First-principles data

| compound | space group | functional | remark | magnetic moment per atom [Bohr magnetons per atom] |
|---|---|---|---|---|
| CuNiFeKrS4 | #1 | r2SCAN+rVV10 | the magnetic order is undecided | 0.07 |